amorphous HfO$_{2}$ surface at a coverage of 6.7 OH per nm², surface Hf atom (bonded to 6 O, and to O of the adsorbate; 1.5 Å below the adsorbate-free surface's top heavy atom) beside intact adsorbed HCHO, θ = 0.84 nm⁻² by HSE06 ΔSCF on r2SCAN+rVV10 geometries (remark: its lab check passed, but had no case like this; one small patch, and a learned potential made the glass; its calibration, in a metal, may not carry over; at best metastable, as a reacted form is lower; a bond of the surface opens; less sure for a transition metal in a compound) -> Hf 4f7/2 core-level binding energy (CLBE, from the surface's pre-adsorption vacuum level, aligned to one measured peak) 21.45 eV